Calculated properties

AgCa2AlTe4 [I-42m] by LDA → theoretical bandgap energy 1.7 eV